Simulation summary

| Formula | Symmetry | Case | Theory | Remark | Result | experiment |
|---|---|---|---|---|---|---|
| trigonal Cd₅MgTe₆ | P3m1 | Zn_Cd (site 4 of 5), 1 in 15 | HSE06@PBE | - | computed widest gap near the Fermi level 1.591 eV; computed gap between filled and empty levels 1.591 eV | - |
| tetragonal MoWLi₁₂N₈ | P4̄m2 | V_N⁰ (next to 6 Li and 1 Mo), 44-atom cell | HSE06@PBE | - | computed widest gap near the Fermi level 1.493 eV; computed gap between filled and empty levels 0.817 eV; net spin moment of the cell 1 μB; largest spin moment on one atom 0.343 μB | - |
| SmSI-type hafnium chloronitride | - | Hfᵢ⁰, under +1.6% of biaxial strain in the (0001) plane (on the ordered crystal's own axes), 24-atom cell | r²SCAN | doubtful: the moment doesn't fit the electron count, so bands are partly filled on this k-mesh | computed widest gap near the Fermi level 1.859 eV; computed gap between filled and empty levels 0.000 eV | undoped HfNCl (β, R-3m): band gap 3.5 eV (indirect, approximate) |
| Pb5S4Se | C2/m | - | HSE06@PBE | - | computed widest gap near the Fermi level 0.576 eV; computed gap between filled and empty levels 0.576 eV | - |